When beta'-Mo₉O₂₆ is calculated with r2SCAN+U, the calculated direct gap Eg^dir is 0.37 eV.

When Sr₂Mn₂O₄Se [Pnma] is calculated with HSE06, the calculated direct gap Eg^dir is 3.16 eV, the density is 4.62 g/cm3 and the E_compound − E_competing phases is -38 meV/atom.

When a (001)-oriented surface of La₂Pd₅Si₂ [P4/mmm] is calculated with r2SCAN, the work function Φ is 2.45 eV.

When a (001)-oriented surface of BaSrCaH₂S₂ [I4mm] is calculated with r2SCAN (remark: may be polar), the surface energy σ is 0.53 J m-2.